α-Al2O3 (R-3c, No. 167), hafnium–hydrogen complex (Hf_Al–H_i), charge -2, C1 symmetry, local vibrational mode: the 3rd highest of 3, a bend or wag of H across its bonds to Al and Hf by PBEsol at r2SCAN's lattice => vibrational frequency in the harmonic approximation 1056 cm⁻¹
Si0.5Ge0.5(100)-(2×1), with one H on each dimer atom, band of the bend of SiH bonded to three Ge (2 modes per cell) at the reacting site before the step Si-H* + SiMe3(NMe2) → Si-SiMe3* + HNMe2, 1.2 nm² cell by rev-vdW-DF2 (remark: one random arrangement of the alloy) => intensity-weighted band centre (harmonic) 574 cm⁻¹
SiO2(101) (α-cristobalite, 4.9 single silanols/nm²), band of the symmetric Si-O stretch of O bonded to C and Si (mixed with the skeletal bend at Si bonded to C and three O; one mode per cell) at the reacting site after the step O-H* + Si(nPr)(OMe)3 → O-Si(nPr)(OMe)2* + MeOH, cell covering 1.6 square nanometres by r2SCAN+rVV10 (remark: such values missed their lab check in r2SCAN+rVV10; the product may have lower forms) => vibrational frequency in the harmonic approximation 778 cm⁻¹
Si(111) slab with H atoms on the remaining surface sites, band of the Si-H stretch of SiH bonded to three Si (one mode per cell) at the reacting site after the step SiH4(g) → SiH3* + H* (at two neighbouring top atoms (bare Si and bare Si)), cell covering 1.2 square nanometres by rev-vdW-DF2 (remark: the product may have lower forms) => vibrational frequency in the harmonic approximation 2068 cm⁻¹
monoclinic HfO2 (P21/c), Si on Hf's site next to interstitial N, charge +2, C1 symmetry, local vibrational mode: the highest of 4 by DFT-r2SCAN (remark: its lab check passed, but had no case like this) => vibrational frequency in the harmonic approximation 1324 cm⁻¹, harmonic frequency ω with nitrogen-15 substituted for the defect's nitrogen-14 atom 1296 cm⁻¹, harmonic vibrational frequency with silicon-30 substituted for the defect's silicon-28 atom 1322 cm⁻¹
beta-Si3N4 (P63/m, No. 176), boron–hafnium complex (BSi–HfSi), charge -1, C1 but nearly Cs symmetry, local vibrational mode: the 3rd highest of 3, in a phonon gap by PBEsol at r2SCAN's lattice (remark: its lab check passed, but had no case like this; may lie within the host's longitudinal optical band) => vibrational frequency in the harmonic approximation 760 cm⁻¹
4H-SiC (P63mc), vacancy of Si next to interstitial H, 4H polytype, charge -2, C1 but nearly Cs symmetry, local vibrational mode: the 2nd highest of 3, a bend or wag of H across its bond to C by RPBE at r2SCAN's lattice => vibrational frequency in the harmonic approximation 1000 cm⁻¹
AlN(10-10) fully covered with Al–NH2 and N–H groups (one adsorbate per top-layer Al or N), band of the N-H stretch of weakly hydrogen-bonded NH bonded to three Al (6 modes per cell), cell covering 0.9 square nanometres by rev-vdW-DF2 => intensity-weighted band centre (harmonic) 3178 cm⁻¹